Ni7Ag in Fm-3m by EAM (force field) → lowest optical phonon at the zone centre (negative if imaginary) 97.01 cm⁻¹
Sr₂Pd₃AgBi₄ in P4̄m2 by r2SCAN → volume 26.2 Å³/atom
TaTiSi₃C₅ in Cm by LDA (remark: doubtful: it includes the strain energy of another functional's geometry) → formation energy -0.03 eV/atom
ordered Hg₀.₅Cd₀.₅S₀.₅Te₀.₅ in R3m, (0001)-plane biaxial strain: -2% by rev-vdW-DF2 → volume 30.6 Å³/atom
Ba₄SrMgN₂Bi₂ in Cmmm by SevenNet-0 (machine-learned potential) → volume 31.8 Å³/atom
Sc₂Rh₄Zn₂B in I4/mmm by r2SCAN+SOC → calculated band gap 0.00 eV
BaCdPt in P4/nmm by PBEsol (remark: doubtful) → density of states within about 0.2 eV of the Fermi level 0.303 states/eV per atom
Mg₃La₃Pt₂Pd in P6̄2m by HSE03 → calculated band gap 0.00 eV